Calculated properties

RPBE + transition-state theory with r²SCAN vibrations predicts that hexagonal vanadium disilicide in P6222 (0.2 at.% excess Si) (remark: the same calculation in r2SCAN missed its lab check on diffusion in compounds; leaves out a mechanism that could be faster; a lower path may exist) has a Arrhenius activation energy at 300 °C of the net-transport (not tracer) diffusivity of V (along c) of 4.24 eV, a log10 of the net-transport (not tracer) diffusivity of V in cm²/s at 100 °C (along c) of -60.7, a log10 of the net-transport (not tracer) diffusivity of V in cm²/s at 300 °C (along c) of -40.8 and a log10 of the net-transport (not tracer) diffusivity of V in cm²/s at 400 °C (along c) of -35.2.